Computed values

Crystal  Symmetry  Theory  Remark  Result
tetragonal Ba$_{3}$Zr$_{2}$O$_{7}$  I4/mmm, no. 139  r2SCAN  -  unit cell dimension a 4.204 Å; c-axis length 21.86 Å; density ρ 6.073 g/cm^3; mean NN distance 2.264 Å; mean bond length at the Zr site for 6-fold coordination 2.105 Å
trigonal MnFePdNi  P3m1, no. 156  PBEsol  doubtful  unit cell dimension a 2.564 Å; c-axis length 8.125 Å